| crystal | symmetry | case | method | remark | result |
|---|---|---|---|---|---|
| non-crystalline In–Ga–Zn oxide with [In]:[Ga]:[Zn] = 1:1:2 | - | Zn atom (bonded to 3 O; to 4 O without the defect; 2.00 Å from the defect) at an O vacancy (charge 0; the missing O was bonded to 2 Ga and 1 Zn; nearest metals Ga at 1.5 Å, Ga at 1.7 Å, Zn at 2.0 Å, Zn at 3.5 Å and Ga at 3.6 Å) | DFT (r2SCAN) | such values missed their lab check; a learned potential made the glass | zinc-67 quadrupolar coupling C_Q 26.4 MHz; asymmetry parameter of the nuclear quadrupole interaction 0.27 |
| pristine RuAl(110) | - | surface Al atom (bonded to 6 Ru and 3 Al, and to Ru of the adsorbate; 0.2 Å below the adsorbate-free surface's top heavy atom; one of 2 alike) beside intact adsorbed (benzene)(1,3-cyclohexadiene)ruthenium, adsorbed at a surface density of 1.00 × 10¹⁴ per cm² | PBEsol ΔSCF on r2SCAN+rVV10 geometries | its lab check passed, but had no case like this; partly dissociated, with a bond stretched by over 18%; at best metastable, as a reacted form is lower | Al 2p3/2 binding energy shift relative to the substrate peak -0.08 eV |
| the reaction CH3CH2I* → CH3CHI* + H* on Mo(110) precovered with 8.9 Cl per nm² | - | 1.12 nm² cell | optB88-vdW//rev-vdW-DF2 | not checked against measurements; the layer rearranges into a higher form than its reference, and a lower one may exist | reaction energy with each species adsorbed separately 1.56 eV |
| amorphous Ga-Zn mixed oxide with a molar Ga-to-Zn ratio of 1:5 | - | O atom (bonded to 4 Zn; 2.77 Å from the defect) at interstitial H (charge -1; as a hydroxyl; nearest metals Zn at 2.4 Å, Zn at 2.5 Å, Zn at 2.6 Å, Zn at 2.6 Å and Zn at 2.8 Å) | DFT (r2SCAN) | such values missed their lab check; a learned potential made the glass; it may ionize in a larger cell; metals trap two of the electrons, and in HSE06 such forms are almost never as stable as charge +1; includes a lasting rearrangement of the glass | ¹⁷O quadrupole coupling C_Q (eQV_zz/h) 3.95 MHz; asymmetry parameter of the nuclear quadrupole interaction 0.52 |
| Ga2O3 (amorphous) | - | Ga atom (bonded to 4 O; to 5 O without the defect; 2.05 Å from the defect) at an O vacancy (charge 0; the missing O was bonded to 3 Ga; nearest metals Ga at 2.1 Å, Ga at 2.1 Å, Ga at 2.3 Å, Ga at 3.0 Å and Ga at 3.2 Å) | LAK on r2SCAN geometries | such values missed their lab check; a learned potential made the glass | ⁷¹Ga quadrupolar coupling constant C_Q -14.9 MHz |
| NaCl-type AlN with 16.7% Ga and 16.7% Gd substitution on the cation sublattice | - | σ = 0, single SQS configuration, Al32Ga8Gd8N48 | r2SCAN+rVV10 | - | average volume per cation 19.66 Å3 |
| α-cristobalite SiO2(101) with 4.9 single silanols per nm² | - | band of the Si-O stretch of OH bonded to Si (mixed with the motion of the slab's own bonds; the higher in wavenumber of 2 such; 2 modes per cell) at the reacting site after the step O-SiMe3* + HfCl4 → O-HfCl3* + SiMe3Cl (earlier: SiMe3(NMe2) binds at O-H and loses NMe2 as HNMe2), 1.6 nm² cell | r2SCAN+rVV10 | the product may have lower forms | average interatomic distance in the bonds that stretch 1.615 angstrom; longitudinal Cartesian force constant between the bonded atoms 28.7 eV/Å²; relative contribution of the named vibration to the band 69 % |
| the reaction N(CH3)2* → CH3NCH2* + H* on Si-terminated Mo3Si(110) precovered with 11.8 O per nm² | - | 1.35 nm² cell | rev-vdW-DF2 | this method missed its lab check on clean surfaces' barriers; the layer has a lower arrangement that the search missed; the surface itself rearranges | transition-state energy relative to that on the clean surface, both referenced to the gas phase -0.14 eV |
| gas-phase oxidative addition Rh(EtCp) + PH3 → RhH(EtCp)(PH2) | - | - | CCSD(T)//ωB97X-D3(BJ) | the same calculation in ωB97M-V missed its lab check on transition metals' reaction enthalpies | enthalpy change from reactants to products at 298 K -218.2 kJ/mol |
| C substituting for Si at the coincidence interface of tetragonal MoSi2(110) with N-terminated TiN(111) | - | optimal segregation site, A = 0.71 nm² per solute, coincidence lattice of 4:9 surface meshes, azimuthal rotation 0.1°, TiN strained by 0.9% and 0.6% | DFT (r2SCAN) | an idealized interface, with no sites tried inside the TiN | minimum C-N distance from the solute 1.24 angstrom; Bader charge of solute C 0.49 e; atomic volume of the C solute (Voronoi) 13.4 Å3 |
| amorphous In-Ga-Zn oxide (In:Ga:Zn = 3:1:2) | - | metal atom (of those within 4 Å) whose 1s level changes most at interstitial H (charge +1) | r2SCAN ΔSCF | not checked against measurements; a learned potential made the glass; without the cell's charged background, about 0.2 eV higher per unit of positive charge; some sites aren't minima in HSE06; some sites include a lasting rearrangement of the glass | min. ΔBE(In 3d) (11 In sites, vs. mean In BE of the defect-free film) -0.36 eV; In 3d core-level binding energy shift relative to the In average in the defect-free film (maximum over 11 sites where the atom is In) 0.58 eV; average In 3d chemical shift for indium bonded to 5 O (5 sites, relative to the mean indium binding energy in the defect-free film) 0.17 eV |
| reaction Pt(CH3)3(Cp)* → Pt(CH3)2(Cp)* + CH3* on Si-terminated PtSi(011) (axes b < a < c) precovered with 2.5 H per nm² | - | periodic surface cell of 1.58 square nanometres | r2SCAN+rVV10//rev-vdW-DF2 | the same calculation in rev-vdW-DF2 missed its lab check on clean surfaces' barriers; only an estimate, as no saddle converged; it binds differently on the clean surface | transition-state energy relative to that on the clean surface, both referenced to the gas phase 0.18 eV |
| bixbyite Sc2O3 | - | Mn_i center | DD-RSH-CAM | this charge state isn't settled | dNN(Mn–O) at q = +4 1.89 angstrom; dNN(Mn–O) at q = +3 1.92 angstrom; dNN(Mn–O) at q = +2 2.12 angstrom; dNN(Mn–O) at q = +1 2.15 angstrom; dNN(Mn–O) at q = 0 2.18 angstrom; dNN(Mn–O) at q = -1 1.94 angstrom |
| interstitial hydrogen in amorphous indium tin zinc oxide (In:Sn:Zn = 3:1:2) | - | O–(2 In, 2 Sn) sites, mean value | DFT (r2SCAN) | a learned potential made the glass; not checked against measurements | ΔE_site relative to the average oxygen site (charge +1) 0.36 eV |
| F-43m InP containing 6.1×10²⁰ cm⁻³ of Hf_In defects (3.12% of In sites) | - | ordered neutral dopants, r2SCAN+rVV10 lattice parameters of the pristine host, spin-orbit coupling neglected | LAK on r2SCAN geometries | not checked against measurements; dopant states pin the Fermi level, so the carrier count is an estimate | Hf character of the CBM 0.3 %; spin splitting at the bottom of the conduction band (E_minority − E_majority) 0.009 eV |
| non-crystalline In–Ga–Zn oxide with [In]:[Ga]:[Zn] = 1:2:1 | - | O atom (bonded to 2 Ga and 1 Zn; 3.46 Å from the defect) at interstitial H (charge +1; as a hydroxyl; nearest metals Ga at 2.4 Å, Ga at 2.5 Å, In at 2.6 Å, Ga at 2.7 Å and In at 3.0 Å) | LAK on r2SCAN geometries | such values missed their lab check; a learned potential made the glass | ¹⁷O quadrupole coupling C_Q (eQV_zz/h) 4.31 MHz |
| TiTaN2 | I41/amd | Rh_i diffusion, alloy with ordered site occupancies | optB86b-vdW on r2SCAN geometries | not checked against measurements | migration energy along [100] 0.82 eV; migration barrier in all three dimensions 0.94 eV; solution energy at the highest saddle point, relative to bulk Rh 8.68 eV |
| the reaction SiH4* → SiH3* + H* on Ni/Si-terminated NiSi(111) precovered with 6.9 Cl per nm² | - | 1.16 nm² cell | harmonic transition-state theory on optB88-vdW//rev-vdW-DF2 | the same calculation in rev-vdW-DF2 missed its lab check on clean surfaces' barriers | base-10 logarithm of the forward reaction rate constant in s⁻¹ at 200 °C 7.9; base-10 logarithm of the forward reaction rate constant in s⁻¹ at 300 °C 8.7; base-10 logarithm of the forward reaction rate constant in s⁻¹ at 400 °C 9.3 |
| argutite (GeO2) | - | Mn_i center | DFT (r2SCAN) | - | Bader charge on Mn for defect charge state q = +4 1.95 e; Bader charge on Mn for defect charge state q = +3 1.76 e; Bader charge on Mn for defect charge state q = +1 1.33 e |
| NH(a) → H(a) + N(a) dissociation step on the Si/Ti-terminated Ti5Si3(0001) facet | - | - | harmonic transition-state theory on r2SCAN+rVV10//rev-vdW-DF2 | the same calculation in rev-vdW-DF2 missed its lab check on barriers; run without spin, with rev-vdW-DF2's change with spin added; the program warned about an electronic state; an adsorbed atom has sunk below the surface | log10 of the reverse rate constant in s⁻¹ at 300 °C, per site at unit coverages -20.1 |
| orthorhombic Sb2Se3 | Pnma | Mg_Sb center, 4c site, 6-fold coordinated by selenium, average site–Se distance 2.95 Å | r2SCAN+rVV10 | - | dNN(Mg–Se) at q = +1 2.57 angstrom; Δr(Mg) from the lattice site, q = +1 0.73 angstrom; dNN(Mg–Se) at q = -1 2.64 angstrom; Δr(Mg) from the lattice site, q = -1 0.25 angstrom |
| zinc-blende InP | - | (O_P + Sn_In) complex, charge 0, C3v symmetry, atom: the defect's O, with 3 In as neighbours | DFT (r2SCAN) | - | on-site IFC along the stiffest principal axis (rest of the lattice fixed) 9.64 eV/Å²; on-site IFC (intermediate axis, other atoms fixed) 9.63 eV/Å²; minimum principal value of the onsite force-constant tensor Φii (all other atoms clamped) 2.12 eV/Å² |
| monoclinic ZrO2 (P21/c) with uncompensated O vacancies on 1.56% of O sites | - | lattice-matched to the (001) plane of the polar phase at +2% biaxial strain, in its own lowest-energy orientation, Zr32O63 supercell | HSE06 on r2SCAN+rVV10 geometries | not checked against measurements | shift of the highest occupied level from its position in the polar Pca2_1 film, using anion alignment -0.09 eV; CBO with respect to the polar Pca21 film, aligned at the anions -0.05 eV |
| 4H-SiC | - | (Sc_Si + V_Si) complex, both on k sites of Si, spin moment 2 μB in charge state -1 and 3 μB in charge state -2, metastable in charge state -2 | HISS + one-dimensional multiphonon theory with HSE06 coupling | the same atoms are lower as another defect; the spin is unsure; a lower electronic state was found; the pair isn't bound at some charges; the carrier changes its orbital on the way; one vibration describes it poorly; such values missed their lab check badly, and real capture can be far faster | σn (direct multiphonon, 300 K, q = -1) 1e-18 cm² |
| *CH3CCH → *CH3CC + *H on NiAl(100) (Al-terminated) | - | - | r2SCAN+rVV10//rev-vdW-DF2 | the same calculation in rev-vdW-DF2 missed its lab check | forward activation barrier from the adsorbed reactant 1.18 eV; ETS relative to the gas-phase reactant -1.78 eV |
| Ge(100)-(2×1), with one H on each dimer atom | - | C atom (in C4H10AlO; bonded to 3 H and Al) of the adsorbed product of the step Ge-H* + AlMe2(OiPr) → Ge-AlMe(OiPr)* + CH4, coverage 0.78 per nm² | PBEsol ΔSCF on r2SCAN+rVV10 geometries | its lab check passed, but had no case like this; the product may have lower forms | C 1s binding energy (referenced to the vacuum level of the adsorbate-free surface, calibrated to one measured line) 288.41 eV |
| amorphous Ga-Zn oxide (Ga:Zn = 5:1) | - | Ga atom (bonded to 4 O; 2.70 Å from the defect) at interstitial H (charge -1; as H on metal; nearest metals Zn at 1.6 Å, Ga at 1.8 Å, Ga at 2.7 Å, Ga at 2.8 Å and Ga at 2.8 Å) | DFT (r2SCAN) | such values missed their lab check; a learned potential made the glass; usually not the lowest form at this charge | ⁷¹Ga quadrupolar coupling constant C_Q 8.3 MHz; asymmetry parameter of the nuclear quadrupole interaction 0.10 |
| O on C's site with added H near the interface of SiO2 on 4H-SiC(11-20) | - | 2.5 Å into the 4H-SiC from interface 1 | DFT (r2SCAN) | one site in one model; a metastable level in HSE06; the same calculation in HSE06 missed its lab check | thermodynamic transition level ε(+1/0) relative to the 4H-SiC valence band maximum 2.53 eV; thermodynamic transition level ε(0/-1) relative to the 4H-SiC valence band maximum 2.01 eV |
| wurtzite Al0.67Sc0.33N alloyed with Zn and Hf at 4.17% and 4.17% of the cation sites, respectively | - | stress-free, single Al28Sc16Hf2Zn2N48 special quasirandom structure, collective polarization reversal through the hexagonal-BN-like intermediate | HSE06 on r2SCAN+rVV10 geometries | - | calculated energy gap (at the transition state) 2.7 eV |
| isolated Mn(ads) at step B (triangular microfacet) of Pt(111) | - | - | transition-state theory on PBEsol | the same calculation in r2SCAN+rVV10 missed its lab check on barriers; only a scale, as the barrier is under 3 kT | intralayer hop rate per path on the terrace, 400 °C 1.3e+11 s⁻¹ |
| C | Fd-3m | (Mg_C + V_C) complex, charge -3, spin 1/2, about Ci symmetry, nucleus: C with 4 C at 1.53 to 1.55 Å, 3.86 Å from the atom with the most spin, mean of 2 alike | hybrid DFT (HSE06) | - | smallest-magnitude principal value of the ¹³C hyperfine tensor 5.42 MHz; principal ¹³C hyperfine coupling constant of intermediate magnitude 5.49 MHz; ¹³C hyperfine principal value Azz (largest in magnitude) 9.82 MHz; core-polarization contribution to the ¹³C isotropic hyperfine coupling constant -1.26 MHz |
| ferroelectric LiTaO3 | R3c | interstitial As | DD-RSH-CAM | the guest may have taken a host atom's site | dNN(As–O) at q = +5 1.80 angstrom |